DFT results

- Sr$_{2}$MgPb$_{3}$ in Cm: r2SCAN arithmetic mean of the Voigt and Reuss shear moduli 14.91 GPa, modulus of elasticity (Hill average) 38.87 GPa, ν (Hill average) 0.304, longitudinal wave speed c$_{L}$ in a polycrystal 2.752 km/s, aggregate shear-wave velocity V$_{S}$ 1.461 km/s, θ$_{D}$ from the mean sound velocity 152.2 K
- Ni$_{2}$AuCuSn$_{4}$ in P$\bar{3}$1m: PBEsol formation energy -0.23 eV/atom
- Ni$_{3}$Si in Fm$\bar{3}$m: HSE06 density of states within about 0.2 eV of the Fermi energy 0.438 states/eV per atom, avg. Fermi velocity v$_{F}$ 7.061 10⁵ m/s
- ordered Sn$_{0.5}$Ge$_{0.5}$O$_{2}$ in Cmmm, (100)-plane biaxial strain: +1.2%: mBEEF computed smallest direct gap 1.452 eV
- ZrSe3 in P21/m, +2% biaxial strain in the (001) plane: rev-vdW-DF2 strong-absorption onset (α = 10 μm⁻¹) 1.404 eV, optical reflectance for 589 nm light 35.72 %, index of refraction at 589 nm 3.715, extinction coefficient κ (λ = 589 nm) 0.941, index of refraction at 193 nm 1.101, extinction coefficient κ (λ = 193 nm) 1.964
- Nb$_{2}$Mo$_{5}$ in C2/m: r2SCAN ⟨d$_{NN}$⟩ (Nb site, 8-fold coordination) 2.780 Å
- TaHf$_{2}$Cr$_{4}$Mo in Pmmm: optB86b-vdW density of states within about 0.2 eV of the Fermi energy 1.147 states/eV per atom
- ScAgCu$_{2}$F$_{8}$ in I$\bar{4}$, (001) in-plane biaxial strain of +3.6%, no out-of-plane cell relaxation: PBE0 largest local spin magnetic moment μ$_{spin}$ 0.853 μB